Computed values

Crystal, Space group, System, Theory, Remark, Result
2H-WSe2, P63/mmc, La on W's site, DD-RSH-CAM, -, "shortest La–Se bond length, q = 0 2.80 Å; magnitude of the La displacement from its lattice site for defect charge 0 0.02 Å; shortest La–Se bond length, q = -1 2.80 Å; magnitude of the La displacement from its lattice site for defect charge -1 0.01 Å; shortest La–Se bond length, q = -2 2.78 Å; magnitude of the La displacement from its lattice site for defect charge -2 0.00 Å"
monoclinic arsenic triselenide, -, "point defect La_As, on the 4e site with 3 Se neighbours at a mean 2.42 Å", HSE06, this charge state isn't settled, "shortest La–Se bond length, q = +2 2.91 Å; magnitude of the La displacement from its lattice site for defect charge +2 1.22 Å; shortest La–Se bond length, q = 0 2.89 Å; magnitude of the La displacement from its lattice site for defect charge 0 0.83 Å; shortest La–Se bond length, q = -2 2.94 Å; magnitude of the La displacement from its lattice site for defect charge -2 0.81 Å"